ordered NaSbS₁.₅Te₀.₅ (space group Cm) by DFT-PBE => avg. distance from Sb to its 6 NNs 2.894 angstrom